Calculated properties

Hf2CN4 (P-3m1, #164), (0001) in-plane biaxial strain of +1% / HSE06 / (0001) out-of-plane strain: -0.650 %
ZrSe2O6 (P-3m1, #164), (0001) in-plane biaxial strain of +1.5% / r2SCAN+D3(BJ) / (0001) out-of-plane strain: -2.261 %